When orthorhombic ZnPdLa (space group No. 62) (-1% uniaxial strain along [001]) is calculated with GGA-PBEsol, the volume per atom is 20.7 Å^3/atom.
We ran r²SCAN on NaLiRaSnSe4 (space group I-4) and found that its median optical excitation energy is 5.733 eV.